First-principles data

unimolecular rate theory on ωB97M(2)//PBE0-D3(BJ) run on gaseous CH2CHCHCCH2, 10 Pa in a N2 background of 100 Pa (remark: the same calculation in ωB97M-V missed its lab check on main-group rates; faster routes may be missing) finished: log10 of an upper bound on the total one-step unimolecular decomposition rate in s⁻¹ (100 °C) = -32.1, log10 of an upper bound on the total one-step unimolecular decomposition rate in s⁻¹ (200 °C) = -21.7, log10 of an upper bound on the total one-step unimolecular decomposition rate in s⁻¹ (300 °C) = -14.9, log10 of an upper bound on the total one-step unimolecular decomposition rate in s⁻¹ (400 °C) = -10.1, temperature at which an upper bound on the total one-step unimolecular decomposition rate reaches 0.01 s⁻¹ = 680 °C
PBEsol run on t-phase ZrO2 (P42/nmc) doped with 3.12% La (cation-site basis) and 1.56% Cl (anion-site basis), zero pressure, one Zr31LaO63Cl SQS (remark: not checked against measurements; the tetragonal cell is distorted, and is tetragonal only on average) finished: shortest edge of the pseudocubic cell = 5.113 Å, middle edge of the pseudocubic cell = 5.124 Å, longest edge of the pseudocubic cell = 5.250 Å
LAK on r2SCAN geometries run on amorphous In-Zn oxide (In:Zn = 2:1), H atom (neighbours In at 1.81 Å (which has 5 O), In at 2.02 Å (5 O); nearest O at 2.40 and 2.48 Å) at an O vacancy holding two H (charge 0; as two H on metals; the missing O was bonded to 4 In; nearest metals In at 2.1 Å, In at 2.2 Å, In at 2.7 Å, In at 3.0 Å and In at 3.5 Å) (remark: such values missed their lab check, which had only other elements; a learned potential made the glass; the structure isn't a minimum in HSE06) finished: quadrupole coupling C_Q of ²H = 0.048 MHz, field-gradient asymmetry η = 0.41
r²SCAN run on t-phase HfO2 (space group P42/nmc) with 3.12 cation% In and 3.12 cation% Ta, zero pressure, one Hf30InTaO64 SQS (remark: not checked against measurements; the tetragonal cell is distorted, and is tetragonal only on average; the cell is held, and may deform if free) finished: mean optical permittivity = 4.72
LDA on r2SCAN+rVV10 geometries run on (0001)-oriented wurtzite Al0.67Sc0.33N between shorted (111)-oriented aluminum electrodes, 8 cation planes thick, ordered alloy with zigzag chains of the rarer cation, fcc Al strained to fit the film, abrupt single-domain model, with 1 N removed and 1 O added for each outermost cation at its top interface (remark: not checked against measurements; an electrode reconstructed; carriers spilled into the film in r2SCAN+rVV10, so barriers and fields reflect a pinned band edge, not the interface; such voltages were far off in lab checks, mostly with the wrong sign) finished: built-in voltage (top electron barrier minus bottom, at zero displacement field) = -0.72 V
transition-state theory on r2SCAN+rVV10 run on hydroxylated monoclinic HfO2(001), with 7.6 bridging OH per nm², reaction O-Hf(NEtMe)3* + H2O → O-Hf(NEtMe)2(OH)* + HNEtMe (co-reactant's ligand exchange; following O-H* + Hf(NEtMe)4 → O-Hf(NEtMe)3* + HNEtMe; the grafted Hf is bonded to two O and one OH of the surface), 1.06 nm² cell (remark: this method missed its lab check on barriers; a higher saddle may lie on the way; the barrier may be largely the molecule's release from another site) finished: log10 of the rate of crossing the barrier in s⁻¹ (from the gas at 1 Torr, per free site, 200 °C) = 2.9, log10 of the rate of crossing the barrier in s⁻¹ (from the gas at 1 Torr, per free site, 300 °C) = 2.7, log10 of the rate of crossing the barrier in s⁻¹ (from the gas at 1 Torr, per free site, 400 °C) = 2.6, log10 of the rate constant of crossing the barrier in s⁻¹ (from the adsorbed state, 100 °C) = 1.7, log10 of the rate constant of crossing the barrier in s⁻¹ (from the adsorbed state, 200 °C) = 4.0, log10 of the rate constant of crossing the barrier in s⁻¹ (from the adsorbed state, 300 °C) = 5.5
r²SCAN run on tetragonal W5Si3, at the r2SCAN equilibrium geometry finished: mean Fermi velocity = 4.29 ×10⁵ m/s
CCSD(T)//ωB97X-D3(BJ) run on dissociative (e,2e) ionization of gas-phase FeF(CO)2 to CO⁺ and neutral FeF(CO) (remark: not checked against measurements; a ground state's spin is unsure; spin-contaminated) finished: thermochemical threshold energy at 0 K = 14.71 eV
r2SCAN+rVV10 run on 4-atom Al cluster on the bare ZrN(100) surface, lowest-energy 2D structure, lying flat finished: shortest Al-Al distance within the cluster = 3.05 Å, shortest distance to a surface N atom = 2.00 Å, net Bader charge on the cluster = 0.65 e, net Hirshfeld spin moment on the cluster = 0.0 μB, adhesion energy against the free cluster frozen in this shape (positive if bound) = 9.79 eV
ωB97M-V//ωB97X-D3(BJ) run on gaseous Ga(NCO), name: (isocyanato)gallium (remark: not checked against measurements) finished: vertical ionization energy = 10.47 eV, adiabatic ionization energy = 9.86 eV, vertical electron affinity = 0.15 eV, adiabatic electron affinity = 0.29 eV, anion vertical detachment energy = 0.39 eV
HSE06 run on InGaZnO4 (space group P2/m), interstitial N, with its cations ordered, net spin 2 μB at charge +1 and 1 μB at charge 0, in a metastable form at charge +1 (remark: one charge is never the lowest (negative U)) finished: mass-weighted displacement ΔQ between the charge states (+1/0) = 3.23 amu^½ Å, largest displacement of an atom between the charge states (+1/0) = 0.18 Å
CCSD(T)//ωB97X-D3(BJ) run on the gas-phase dissociation Me2S2 → CH3SSCH2 + H, parent molecule: dimethyl disulfide (remark: not checked against measurements) finished: bond dissociation energy at 0 K = 4.05 eV
transition-state theory on rev-vdW-DF2//r2SCAN+rVV10 run on OH-terminated amorphous Al2O3 (7.2 OH nm⁻²), reaction C3H9Si* + H2 → C3H10Si + H* at a full inhibitor layer of hexamethyldisilazane (bound by SiMe3(NHSiMe3) + H* → SiC3H9* + SiC3H11N; 2.7 per nm²), in-plane cell area 1.11 nm², pressure of the gas 10 Pa (remark: r2SCAN+rVV10 missed its lab check on layers' densities and losses; one patch of a glass that a learned potential made; the slab has a lower form; with estimated vibrations) finished: log10 of the net rate per site in s⁻¹, ignoring competing reactions (150 °C) = -24.4, log10 of the net rate per site in s⁻¹, ignoring competing reactions (250 °C) = -19.2, log10 of the net rate per site in s⁻¹, ignoring competing reactions (350 °C) = -15.8, log10 of the net rate per site in s⁻¹, ignoring competing reactions (450 °C) = -13.2
PBEsol run on amorphous SiO2 with 2.1 OSiMe3 and 2.1 OH per nm², band of the Si-O stretch of OH bonded to Si (mixed with the bend of OH bonded to Si; motion of the slab's own bonds; one mode per cell), 1.5 nm² cell (remark: one small patch, and a learned potential made the glass) finished: mean length of the stretching bonds = 1.633 Å
optB88-vdW//rev-vdW-DF2 run on the reaction CH3NCCH2* + O* → CH2CNCH2* + OH* on Cu(111) (remark: not checked against measurements) finished: reaction energy (each species adsorbed separately) = -0.23 eV
ωB97M-V//ωB97X-D3(BJ) run on gaseous NiO, name: nickel monoxide (remark: not checked against measurements; a ground state's spin is unsure) finished: adiabatic electron affinity = 1.38 eV, anion vertical detachment energy = 1.43 eV
r²SCAN run on a-In-Ga-O (cation ratio In:Ga = 1:1), H atom (of a hydroxyl; nearest O at 0.980 and 1.88 Å; its O has Ga at 2.06 Å (which has 5 O), In at 2.25 Å (5 O)) at interstitial H (charge -1; as a hydroxyl; nearest metals Ga at 2.5 Å, In at 2.6 Å, Ga at 2.8 Å, In at 3.2 Å and In at 3.3 Å) (remark: such values missed their lab check, which had only other elements; a learned potential made the glass; metals trap two of the electrons, and in HSE06 such forms are almost never as stable as charge +1) finished: quadrupole coupling C_Q of ²H = 0.250 MHz, field-gradient asymmetry η = 0.04
ωB97M-V//ωB97X-D3(BJ) run on gas-phase dissociative electron attachment e⁻ + dmp → CH2NMe2⁻ + C2H4, parent molecule: 3-dimethylaminopropyl radical (remark: not checked against measurements) finished: thermochemical threshold energy at 0 K = 0.92 eV
scalar-relativistic r2SCAN run on an isolated pair of neutral Mg and Hf atoms, lowest electronic state found, relative to the separate atoms (remark: not checked against measurements) finished: interaction energy (0.25 Å apart) = 8232.0 eV, interaction energy (0.3 Å apart) = 5236.5 eV, interaction energy (0.35 Å apart) = 3473.3 eV, interaction energy (0.4 Å apart) = 2404.0 eV, interaction energy (0.45 Å apart) = 1716.8 eV, interaction energy (0.5 Å apart) = 1248.0 eV
PBE0-D3(BJ)//ωB97X-D3(BJ) run on gas-phase dissociative ionization e⁻ + MoO2EtCl → MoO2Cl + C2H5⁺ + 2 e⁻ (remark: not checked against measurements) finished: thermochemical threshold energy at 0 K = 10.98 eV
RPBE//rev-vdW-DF2 run on the reaction Ti(C2H4)Cl3* → TiCl3* + C2H4* on Al-terminated Al3Ti(110) finished: activation barrier from the adsorbed reactant = 0.52 eV
LDA run on wurtzite AlN with Mg on 2.08% of the cation sites and O on 2.08% of the anion sites, stress-free, one quasi-random Al47MgN47O cell, single domain (remark: not checked against measurements) finished: elastic constant C11 = 389 GPa, elastic constant C12 = 143 GPa, elastic constant C13 = 113 GPa, elastic constant C33 = 361 GPa, elastic constant C44 = 114 GPa
r2SCAN+rVV10//rev-vdW-DF2 run on loss of one H atom from adsorbed CH3CHCH2 to the surface, forming CH3CHCH* and H*, on Si-terminated Mo3Si(110) (remark: the same calculation in rev-vdW-DF2 missed its lab check) finished: activation barrier from the adsorbed reactant = 0.69 eV, energy of the transition state relative to the gas-phase reactant = -0.13 eV
r²SCAN run on TaN (space group P-6m2), H migration by the interstitial mechanism, at the highest saddle for diffusion along [001], H next to 1 N (remark: rough, from a coarse k-mesh) finished: relaxation volume = 2.3 Å³
r²SCAN run on amorphous oxide with a metal composition of In:Ga:Zn = 2:2:1, In atom (with a share of the trapped electrons; neighbours O at 2.13, 2.22 and 2.32 Å; nearest metal In at 2.77 Å; 4.4 Å from the defect) at interstitial H (charge -1; as a hydroxyl; nearest metals In at 2.5 Å, In at 2.7 Å, Ga at 2.8 Å, In at 2.8 Å and In at 2.9 Å) (remark: not checked against measurements; a learned potential made the glass; metals trap two of the electrons, and in HSE06 such forms are almost never as stable as charge +1; without the cell's charged background, about 0.2 eV higher per unit of positive charge; with the core hole its sign may differ) finished: initial-state In 1s binding-energy shift (relative to its element's mean in the defect-free film) = 0.57 eV, initial-state In 1s binding-energy shift (relative to the same atom without the defect) = -0.10 eV
one-shot HSE06 on r2SCAN+rVV10 orbitals and geometries run on substrate-free film of 10 cation planes cut parallel to (110) from a halite-type MgO crystal (Fm-3m), 2×2 slab, coverage of 5 H2O per 50 Å² on each face (remark: not checked against measurements; some molecules are loosely bound and turn easily; sensitive to the arrangement of H) finished: change in ionisation energy from the bare film (from the bulk band edge, mean of both faces) = 0.90 eV
B2GP-PLYP-D3(BJ)//ωB97X-D3(BJ) run on CI3⁻ + F dissociation channel of electron attachment to an isolated CFI3 molecule (remark: not checked against measurements) finished: thermochemical threshold energy at 0 K = 1.74 eV
r2SCAN with a full core hole run on amorphous oxide with a metal composition of In:Ga:Zn = 4:1:1, O atom (neighbours Zn at 1.94 Å (which has 5 O), In at 2.04 Å (6 O), In at 2.05 Å (5 O); 3.16 Å from the defect) at an O vacancy (charge 0; the missing O was bonded to 3 In and 1 Zn; nearest metals In at 1.9 Å, In at 2.0 Å, In at 2.4 Å, Zn at 2.7 Å and Ga at 3.6 Å), broadening = 1 eV, energy calibrated to expt. ZnO peak (remark: such values missed their lab check; a learned potential made the glass; it may ionize in a larger cell) finished: onset of the O K-edge absorption (where the cross-section reaches 0.25 Mb) = 531.33 eV, centroid of the O K-edge absorption (over 528 to 548 eV) = 538.62 eV, peak energy of the O K-edge absorption (1st of 4 peaks) = 533.3 eV, peak energy of the O K-edge absorption (2nd of 4 peaks) = 536.4 eV, peak energy of the O K-edge absorption (3rd of 4 peaks) = 539.3 eV, peak energy of the O K-edge absorption (4th of 4 peaks) = 543.2 eV
HSE06 run on bixbyite In2O3, In vacancy (V_In), In sublattice position coordinated by 6 O atoms, mean separation 2.19 Å, total spin magnetization 2 μB (charge state +1), 1 μB (charge state 0) (remark: the same atoms are lower as another defect) finished: mass-weighted displacement ΔQ between the charge states (+1/0) = 2.94 amu^½ Å, largest displacement of an atom between the charge states (+1/0) = 0.17 Å
LAK run on D011 Al3Ni (remark: not checked against measurements) finished: ballistic conductance per area (across the (001) plane) = 0.474 ×10¹⁵ S/m², ballistic conductance per area (across the (100) plane) = 0.426 ×10¹⁵ S/m², ballistic conductance per area (across the (010) plane) = 0.537 ×10¹⁵ S/m², ballistic conductance per area (across the (110) plane) = 0.492 ×10¹⁵ S/m², ballistic conductance per area (across the (101) plane) = 0.457 ×10¹⁵ S/m², ballistic conductance per area (across the (011) plane) = 0.488 ×10¹⁵ S/m²
r2SCAN+rVV10//rev-vdW-DF2 run on splitting of chemisorbed CCCCC into adsorbed CCCC and adsorbed C on C54-TiSi2(111) terminated by Si (remark: the same calculation in rev-vdW-DF2 missed its lab check; the surface itself rearranges; the barrier may be too low, as DFT didn't follow the whole path) finished: activation barrier from the adsorbed reactant = 1.52 eV
rev-vdW-DF2 run on I in place of one Co atom in the top plane of the Co/Si-terminated CoSi2(110) surface, I relaxes off the site finished: height of I above the clean surface's top atoms = 1.85 Å, displacement of I from the lattice site = 2.38 Å, distance from I to the nearest Si = 2.66 Å, Bader charge of I = -0.34 e, largest displacement of a host atom = 0.44 Å